PBEsol predicts that CdCa$_4$Te$_5$ in I4/mmm has a C13 of 17.89 GPa, a C33 of 91.67 GPa, a C44 of 17.80 GPa, a ν$_H$ of 0.257, a polycrystalline P-wave velocity of 3.893 km/s and a shear sound speed (polycrystalline) of 2.227 km/s.
SG4 predicts that PdBaO$_3$ in P6$_3$22 has a C13 of 60.58 GPa, a C33 of 230.1 GPa, a C44 of 36.66 GPa, a ν$_H$ of 0.332, a polycrystalline P-wave velocity of 4.824 km/s and a shear sound speed (polycrystalline) of 2.421 km/s.
HSE06 gives GaMnTi in I4mm a C13 of 123.7 GPa, a C33 of 202.2 GPa, a C44 of 124.8 GPa, a ν$_H$ of 0.247, a polycrystalline P-wave velocity of 6.552 km/s and a shear sound speed (polycrystalline) of 3.798 km/s.
LDA gives LaTeF in P4/nmm a C13 of 65.49 GPa, a C33 of 106.0 GPa, a C44 of 51.03 GPa, a ν$_H$ of 0.285, a polycrystalline P-wave velocity of 4.394 km/s and a shear sound speed (polycrystalline) of 2.410 km/s.